{"compound": "α-cristobalite SiO2(101) with 4.9 single silanols per nm², after adsorbing 0.6 HCl per nm²", "system": "1.63 nm² cell", "method": "r²SCAN+rVV10", "remark": "from a provisional projection", "average Cl–Si ICOHP of added Cl bonded to 1 Si [eV]": -8.01, "avg. Cl-Si bond order from ICOBI, added Cl on 1 Si": 0.88}
{"compound": "heavily hydrogen-doped SnO₂ (P42/mnm) with 1.04% oxygen-site substitution (5.7×10²⁰ cm⁻³)", "system": "neutral dopants in a periodic supercell, undoped r2SCAN lattice parameters", "method": "r2SCAN", "remark": "the same calculation in HSE06 missed its lab check", "Δm*_opt/m*_opt due to SOC (rigid-band undoped host, same electron count) [%]": 0.0}
{"compound": "wurtzite GaN co-doped with Ca (33.3% of cation sites) and Nb (16.7% of cation sites)", "system": "zero pressure, one Ga₂₄Ca₁₆Nb₈N₄₈ SQS", "method": "LDA", "remark": "not checked against measurements; functionals disagree widely", "piezoelectric coupling coefficient k_t^2 [%]": 16.2}
{"compound": "unsupported 8-cation-layer HfO₂ (110) slab cleaved from the monoclinic P21/c phase", "system": "1 H₂O adsorbed on each surface per 38 Å² cell", "method": "one-shot HSE06 on r²SCAN+rVV10 orbitals and geometries", "remark": "not checked against measurements", "energy with respect to the bulk monoclinic (P21/c) phase and isolated H₂O at 0 K [meV per cation]": 218.8}
{"compound": "gaseous Nb(SiF3)F4", "method": "ωB97X-D3(BJ)", "electric dipole moment [D]": 1.93}
{"compound": "gas-phase reaction GeH3(nPr) → GeH4 + propene", "method": "ωB97M-V//PBE0-D3(BJ)", "remark": "not checked against measurements", "reaction enthalpy change, ΔH_rxn (298 K) [kJ mol⁻¹]": 98.7, "Gibbs free energy of reaction at 298 K and 1 bar [kJ mol⁻¹]": 57, "Gibbs free energy of reaction at 500 K and 1 bar [kJ mol⁻¹]": 27, "Gibbs free energy of reaction at 700 K and 1 bar [kJ mol⁻¹]": -2}
{"compound": "one Ag atom on a free-standing octahedral (1T) ZrS₂ monolayer missing one S atom from its upper face", "system": "at the first-order saddle point of the penetration path", "method": "r²SCAN+rVV10", "height relative to the layer mid-plane (negative below) [angstrom]": -0.27, "atoms-in-molecules (AIM) charge on Ag [e]": -0.18, "atomic moment of silver by Hirshfeld analysis [μ_B]": 0.26, "total magnetisation [μ_B]": 1, "shortest Ag-S distance [angstrom]": 2.49, "shortest Ag-Zr distance [angstrom]": 2.62}
{"compound": "wurtzite-phase AlN in which 4.17% vacancies on the cation sublattice are compensated by 4.17% vacancies on the nitrogen sublattice", "system": "no applied stress, Al₄₆N₄₆ supercell, polarization reversed uniformly by way of the layered hexagonal phase", "method": "HSE06 on r²SCAN+rVV10 geometries", "computed energy band gap (at the transition state) [eV]": 2.67}
{"compound": "clean W(110)", "system": "reaction MoCl5 → MoCl4* + Cl* at a full inhibitor layer of benzaldehyde (bound by benzaldehyde → C7H5O* + ½ H2; 2.0 per nm²), surface cell area 1.48 nm²", "method": "optB88-vdW//r²SCAN+rVV10", "remark": "not checked against measurements; other bonds change too; the inhibitors move aside, over an unknown barrier", "energy of the adsorbed products relative to the separated reactants [eV]": -0.54}
{"compound": "gas-phase reaction TaCl4(OSiMe3) → TaCl4 + OSiMe3", "method": "a collision-limit estimate on ωB97M-V//PBE0-D3(BJ)", "remark": "not checked against measurements", "upper bound on log10(k∞/s⁻¹) at 200 °C": -30.9, "upper bound on log10(k∞/s⁻¹) at 300 °C": -22.1, "upper bound on log10(k∞/s⁻¹) at 400 °C": -15.9}
{"compound": "solid-state SiF₄", "system": "I4̄3m molecular crystal, 1 f.u. per primitive unit cell, hypothetical packing using the Ge analogue as template", "method": "rev-vdW-DF2", "remark": "this method missed its lab check on differences between like compounds; melting and decomposition are ignored; this functional's sublimation energies depend on the pseudopotentials", "log10 of the vapor pressure in Pa at -175 °C": -2.5, "log10 of the vapor pressure in Pa at -125 °C": 2.7, "log10 of the vapor pressure in Pa at -75 °C": 5.2, "log10 of the vapor pressure in Pa at 25 °C": 7.6, "sublimation point at 1 Torr [K]": 140}
{"compound": "aqueous-phase reaction between H₂O and SiH(OH)₂(GeH₃) forming Si(OH)₃(GeH₃) and H₂", "system": "1 M undissociated species in pure water, implicit solvent only", "method": "ωB97M-V/C-PCM//B3LYP-D4", "remark": "checked against only a few measurements", "ΔG of reaction (25 °C) [kJ mol⁻¹]": -98.1}